Compound, Symmetry, Theory, Bulk modulus [GPa]
orthorhombic SrPb4Se2S3, "Immm, #71", PBEsol, 56
MgTaIr2, I4/mmm, PET-OMat-S (machine-learned potential), 219
tetragonal Ni2AuSi, "P4/mmm, #123", PBEsol, 209
tetragonal ordered SrBr0.5Cl1.5, "P-4m2, #115", LDA, 43